Calculated properties

Task: estimate the GGA-PBEsol result for a 2D sheet of MgHgBr4.
Answer: electron affinity χ 4.80 eV

Q: What does r²SCAN give for a 2D sheet of As2Se3?
A: The electron affinity χ is 3.93 eV.

Q: What does GGA-PBEsol give for a 2D sheet of FePTe3?
A: The electron affinity χ is 4.68 eV.

Q: What does GGA-PBEsol give for a 2D sheet of BSb (biaxially strained in plane by +2%)?
A: The electron affinity χ is 4.30 eV.

Task: estimate the r²SCAN result for a 2D sheet of MoSe2 (biaxially strained in plane by +2%).
Answer: electron affinity χ 4.34 eV

Q: What does r²SCAN give for a 2D sheet of AuBr (biaxially strained in plane by +1%)?
A: The electron affinity χ is 3.10 eV.

Task: estimate the DFT-LDA result for a sheet of Hf2TeSeS2 (remark: doubtful).
Answer: electron affinity χ 5.21 eV

Q: What does HSE06@PBE give for a sheet of WS2?
A: The electron affinity χ is 3.56 eV.

Q: What does HSE06@PBE give for a 2D sheet of GeSb2Se4 (biaxially strained in plane by -0.75%) (remark: doubtful)?
A: The electron affinity χ is 5.19 eV.

Task: estimate the GGA-PBEsol result for a 2D sheet of LiAlCl4.
Answer: electron affinity χ 3.10 eV

Task: estimate the DFT-LDA result for a 2D sheet of ZrSe2.
Answer: electron affinity χ 5.38 eV

Task: estimate the GGA-PBEsol result for a 2D sheet of MoTe4Br (uniaxially strained in-plane by +2%, normal to a shortest lattice vector, remaining dimensions unchanged).
Answer: electron affinity χ 4.01 eV

Q: What does GGA-PBEsol give for a 2D sheet of CdCl2?
A: The electron affinity χ is 3.95 eV.

Q: What does r²SCAN give for a 2D sheet of SnNiBr4?
A: The electron affinity χ is 4.96 eV.

Task: estimate the LAK result for a 2D sheet of CuTe2Cl.
Answer: electron affinity χ 3.98 eV

Q: What does GGA-PBE give for a 2D sheet of WSSe (remark: doubtful)?
A: The electron affinity χ is 4.06 eV.

Q: What does r²SCAN give for a 2D sheet of WMoS2Se2?
A: The electron affinity χ is 3.77 eV.

Q: What does HSE give for a 2D sheet of InB2N3 (uniaxial ΔL/L0 = +3% along the in-plane direction orthogonal to a shortest lattice vector)?
A: The electron affinity χ is 1.63 eV.

Task: estimate the DFT-LDA result for a 2D sheet of Bi2Se3.
Answer: electron affinity χ 5.27 eV

Task: estimate the r²SCAN result for a 2D sheet of Ti3S5Se (using the Hf3S5Se cell parameters).
Answer: electron affinity χ 5.69 eV

Task: estimate the DFT-LDA result for a 2D sheet of MoW3Se8 (biaxially strained in plane by +3%).
Answer: electron affinity χ 4.20 eV

Task: estimate the GGA-PBE result for a 2D sheet of Sb2Te3 (biaxially strained in plane by -0.5%).
Answer: electron affinity χ 4.26 eV

Task: estimate the HSE06@PBE result for a 2D sheet of In2Ga2SSe3 (biaxially strained in plane by +1.5%) (remark: doubtful).
Answer: electron affinity χ 4.06 eV

Task: estimate the PBE+SOC result for a 2D sheet of BiInSe3 (remark: doubtful).
Answer: electron affinity χ 5.28 eV